First-principles data

When gaseous B(tBu)Cl2 (name: (tert-butyl)dichloroborane) is calculated with binary-encounter-Bethe (BEB) theory on Hartree-Fock orbitals with an ωB97M-V threshold (remark: this method missed its lab check), the maximum of the total ionization cross section σ_ion(E) for electron collisions is 18.0 Å². We ran rev-vdW-DF2 on TiI4 on γ-TiAl(110), Al-terminated, precovered with I (6.6 nm⁻²) (supercell area of 1.37 nm²) (remark: the surface itself rearranges; may include a further rebuilding of the surface) and found that its maximum Ti-I bond length within the adsorbate is 2.56 Å. When a missing Si atom adjacent to a substitutional vanadium impurity at the Si site in 4H-carborundum (4H polytype, charge -2, spin 1/2, on the hexagonal site of Si and the quasi-cubic site of Si, about C1 symmetry, nucleus: Si with 4 C at 1.83 to 1.91 Å, 1.83 Å from the atom with the most spin, the higher in isotropic coupling's size of 2 such) is calculated with DD-PBE0 on HSE06 geometries (remark: the ground state is unsure; the isotropic part lacks core polarization), the ²⁹Si a_iso is 26.4 MHz and the anisotropic ²⁹Si hyperfine constant b (A∥ = a + 2b) is 0.92 MHz. When an excess Sc atom in non-crystalline La2O3 (EF = Eg/2 above the VBM) is calculated with DD-PBE0 on r²SCAN geometries (remark: not checked against measurements; a learned potential made the glass; this method may prefer other sites), the most stable charge state is 3 e. We ran r²SCAN on an O atom (bonded to 2 In and 2 Ga; 3.89 Å from the defect) at an O vacancy (charge +2; the missing O was bonded to 3 In and 1 Ga; nearest metals In at 2.3 Å, Ga at 2.4 Å, In at 2.5 Å, In at 3.2 Å and Ga at 3.5 Å) in a-InGaO (In:Ga = 2:1) (remark: such values missed their lab check; a learned potential made the glass) and found that its electric quadrupole coupling constant C_Q of the O-17 nucleus is 3.06 MHz and its asymmetry parameter η of the electric field gradient tensor is 0.63. We ran HSE06 on r²SCAN geometries on an excess Co atom in non-crystalline TiSi2O6 (averaged over the lowest-energy site in each cell) (remark: not checked against measurements; a learned potential made the glass) and found that its (3+/2+) thermodynamic transition level above the valence band edge is 0.52 eV. We ran RPBE//r²SCAN+rVV10 on the etch step (*O)2SiF2 + HCl(g) + NH3(g) → (*O)SiClF2 + *OH + NH3(g) (HCl breaking the Si-O back bond, with NH3 as the proton's relay; once the site has reacted with 1 HF) on low-cristobalite SiO2(101) carrying 4.9 single silanol (≡Si–OH) sites per nm² (cell area 1.63 nm²) (remark: r2SCAN+rVV10 missed its lab check on barriers; a better way to the gas may need less; a higher saddle may lie on the way; a proton is already shared or passed in the adsorbed state; the saddle covers only a later part of the step) and found that its ΔE_overall (maximum of later-state minus earlier-state energy, incl. desorption) is 1.65 eV. We ran HSE06 on r²SCAN geometries on an O atom (bonded to 2 In and 2 Zn at 1.98 to 2.31 Å) in a-InZnO (In:Zn = 1:1) (quenched, defect-free, sample ID 5) (remark: such values missed their lab check; a learned potential made the glass) and found that its electric quadrupole coupling constant C_Q of the O-17 nucleus is 1.86 MHz. When the H–Li complex (H_i–Li_Ga) in wurtzite gallium mononitride (most favourable atomic arrangement for each defect charge) is calculated with DD-r²SCAN (remark: not checked against measurements), the defect relaxation volume in charge state +1 at EF = E_VBM is 6.3 Å³, the relaxation volume ΔV_rel of the +1 charge state, Fermi energy at the conduction band edge is 12.3 Å³, the ∂E^f/∂ε_biax, (001) plane, tensile ε > 0, q = +1, EF = VBM is -142 meV/%, the lowest slope of formation energy vs. tensile strain among defect orientations, uniaxial stress along [100], charge +1, Fermi level at the valence band maximum is -52 meV/% and the formation energy change per unit tensile strain under [100] uniaxial stress, highest value over orientations, q = +1, EF at the valence band maximum is -46 meV/%. We ran HSE on As_In near the HfO2/In-terminated InAs(001) interface (site bound to 2 As and 2 O in InAs, 0.9 Å from interface 2, where its lower cation-terminated (001) face meets HfO2) (remark: one site in one model; one charge is only metastable; this method missed its lab check) and found that its +2/+1 trap level above the InAs valence band edge is 0.81 eV, its trap depth below the InAs conduction band edge, +2/+1 transition is -0.56 eV, its (+2/+1) charge transition level above the a-HfO2 VBM is 2.96 eV, its thermodynamic transition level (+2/+1), energy below the conduction band minimum of amorphous HfO2 is 2.60 eV, its +2/0 trap level above the InAs valence band edge is 0.68 eV and its trap depth below the InAs conduction band edge, +2/0 transition is -0.43 eV. When water attack that cleaves the Sn–N bond of the oxidized tin nitride surface model Sn(OH)3-NHSn(OH)3 in an aqueous medium (model with 3 extra explicit waters, bond hydrolysis in pure water) is calculated with ωB97M-V/C-PCM//B3LYP-D4 (remark: this method missed its lab check; includes the metal's uptake of water; the metal may hold too few waters; forms with a further bridge, which can be much lower, were left out), the ΔG(separated reactants → reactant complex) at 25 °C is -111.4 kJ/mol and the product-complex free energy at 25 °C, referenced to the free reactants is -117.7 kJ/mol. We ran PBEsol on HSE06 geometries on Si on Al's site next to interstitial O in α-Al2O3 (space group R-3c) (charge 0, spin 1/2, about C1 symmetry, nucleus: Al with 6 O at 1.83 to 2.06 Å, 2.31 Å from the atom with the most spin) (remark: this charge is never the stable one; the isotropic part lacks core polarization) and found that its isotropic component of the aluminum-27 hyperfine interaction is -14.4 MHz and its ²⁷Al dipolar hyperfine coupling b (A∥ = a_iso + 2b) is 0.94 MHz. We ran r²SCAN+rVV10//rev-vdW-DF2 on RuCl2(CO)3* → RuCl2(CO)2* + CO* on RuAl(100) with Al termination and a C2H5 precoverage of 3.7 per nm² (supercell area of 1.07 nm²) (remark: the same calculation in rev-vdW-DF2 missed its lab check on clean surfaces' barriers; the layer rearranges into a higher form than its reference, and a lower one may exist) and found that its energy barrier for the surface reaction from the adsorbed initial state is 0.82 eV. We ran optB88-vdW//rev-vdW-DF2 on TaCl5 adsorbed on Cl-precovered (7.2 nm⁻²) Al-terminated Al3Ta(110) (supercell area of 1.4 nm²) (remark: the same calculation in rev-vdW-DF2 missed its lab check on clean surfaces; the surface itself rearranges; the layer rearranges into a lower form than its reference; may include a further rebuilding of the surface; it binds differently on the clean surface) and found that its change in adsorption energy relative to the clean surface (positive = weaker binding) is 1.47 eV. We ran r²SCAN+rVV10//rev-vdW-DF2 on the reaction Al(CH3)* → Al* + CH3* on Al/Rh-terminated RhAl(110) precovered with 5.9 P per nm² (supercell area of 1.01 nm²) (remark: the same calculation in rev-vdW-DF2 missed its lab check on clean surfaces' barriers; the surface itself rearranges; the barrier may be too low, as DFT didn't follow the whole path) and found that its energy barrier for the surface reaction from the adsorbed initial state is 1.69 eV, its Ea of the reverse step, with the products adsorbed apart as the reference is 1.59 eV and its transition-state energy relative to that on the clean surface, both referenced to the gas phase is 0.00 eV. We ran HSE06 on r²SCAN geometries on an O atom (bonded to 2 In and 2 Ga at 1.89 to 2.29 Å) in a-InGaO (In:Ga = 1:5) (quenched, defect-free, sample ID 6) (remark: such values missed their lab check; a learned potential made the glass) and found that its electric quadrupole coupling constant C_Q of the O-17 nucleus is -2.14 MHz. When V on Ru's site in amorphous Ru50Zr50 (mean over sites) is calculated with RPBE on r²SCAN geometries (remark: the same calculation in r2SCAN missed its lab check; a learned potential made the glass; some hops end in hardly any well; some hops differ from the host atom's; sites were chosen for an easy hop of the host's atom), the relative activation energy for vacancy hopping vs Ru (barrier difference less binding) is 0.52 eV. We ran r²SCAN on a Ga atom (bonded to 4 O; to 5 O without the defect; 3.34 Å from the defect) at interstitial H (charge +1; as a hydroxyl; nearest metals Ga at 2.4 Å, Zn at 2.4 Å, Ga at 2.6 Å, Ga at 3.1 Å and Ga at 3.3 Å) in a-GaZnO (Ga:Zn = 2:1) (remark: not checked against measurements; a learned potential made the glass; without the cell's charged background, about 0.2 eV higher per unit of positive charge; with the core hole its sign may differ) and found that its Ga 1s XPS binding energy shift (initial-state approximation) referenced to the mean of all Ga sites in the defect-free film is 0.60 eV and its change in the atom's initial-state Ga 1s binding energy on introducing the defect is 0.34 eV. We ran r²SCAN on a Ga atom (bonded to 4 O; 2.92 Å from the defect) at interstitial H (charge +1; as a hydroxyl; nearest metals Ga at 2.5 Å, In at 2.7 Å, Ga at 2.9 Å, In at 3.1 Å and Zn at 3.1 Å) in non-crystalline InGaZnO4 formed by cooling at 3 kelvin per picosecond (remark: such values missed their lab check; a learned potential made the glass) and found that its ⁷¹Ga quadrupolar coupling constant C_Q is 20.4 MHz and its asymmetry parameter η of the electric field gradient tensor is 0.71. We ran HSE on the N–Ag complex (N_O–Ag_Zn) in wurtzite zinc monoxide (space group P6_3mc) (charge +1, spin 1/2, about Cs symmetry, nucleus: O with 4 Zn at 1.94 to 1.98 Å, 4.08 Å from the atom with the most spin, mean of 2 alike) (remark: this charge is never the stable one; the ground state is unsure) and found that its isotropic hyperfine interaction with the oxygen-17 nucleus is 9.57 MHz, its ¹⁷O dipolar hyperfine coupling T (A∥ = a_iso + 2T) is 2.43 MHz, its ¹⁷O NQCC is -0.75 MHz, its ηQ is 0.37, its site spin magnetisation (Voronoi-cell integration) is -0.016 electrons and its PAW-sphere s spin population of the atom is -0.001 electrons. We ran HSE06 on r²SCAN geometries on an O atom (neighbours In at 2.08 Å (which has 5 O), In at 2.19 Å (5 O), In at 2.22 Å (4 O), In at 2.43 Å (5 O); 3.19 Å from the defect) at an O vacancy (charge +1; the missing O was bonded to 2 In and 1 Ga; nearest metals In at 1.8 Å, In at 2.2 Å, Ga at 2.8 Å, In at 3.2 Å and In at 3.5 Å) in amorphous In-Ga-Zn oxide (In:Ga:Zn = 10:1:1) (remark: not checked against measurements; a learned potential made the glass; it may ionize in a larger cell; this form is never the stable one in HSE06) and found that its isotropic ¹⁷O hyperfine constant a_iso is -61.0 MHz, its principal ¹⁷O HFCC (smallest in magnitude) is -45.4 MHz, its intermediate-magnitude principal value of the ¹⁷O hyperfine tensor is -45.8 MHz and its ¹⁷O hyperfine tensor eigenvalue of greatest magnitude is -91.9 MHz. We ran r²SCAN on Mo dissolved in tantalum(III) nitride (space group P-62m) (chemical potentials bounded by the elemental phases or spontaneous vacancy formation, competing compounds not considered) (remark: this method missed its lab check; may not be converged with the cell's size; this route is in doubt) and found that its activation energy for Ta-vacancy-mediated diffusion at equilibrium under Ta-rich conditions, referenced to the most stable site is 6.73 eV and its activation energy for Ta-vacancy-mediated diffusion at equilibrium under N-rich conditions, referenced to the most stable site is 4.03 eV. When gaseous TaF4(OtBu) (name: (tert-butoxo)tetrafluorotantalum) is calculated with G0W0@ωB97X-D3(BJ)//ωB97X-D3(BJ) (remark: not checked against measurements), the ionization energy of occupied level 1, counted from the highest, degenerate levels grouped is 12.0 eV, the ionization energy of occupied level 2, counted from the highest, degenerate levels grouped is 13.6 eV, the ionization energy of occupied level 3, counted from the highest, degenerate levels grouped is 14.0 eV, the ionization energy of occupied level 4, counted from the highest, degenerate levels grouped is 14.1 eV, the ionization energy of occupied level 5, counted from the highest, degenerate levels grouped is 14.3 eV and the ionization energy of occupied level 6, counted from the highest, degenerate levels grouped is 14.6 eV. We ran HISS on a regular Si-O bond near the interface of HfO2 on Si(001) (0.4 Å into the Si from interface 1, the upper (001) face of Si against HfO2, total charge 0, reaction: among the atoms of Si-O + HF, a step that breaks Si-O, Hf-O, O-Hf, O-H, Hf-F, Hf-O, O-Hf, Hf-O and Hf-F and forms Si-F, O-H, O-Hf, O-Hf, Hf-O, Hf-O and O-Hf) (remark: one path at one site in one model; may include a change elsewhere in the stack; not checked against measurements) and found that its reaction energy is 2.50 eV.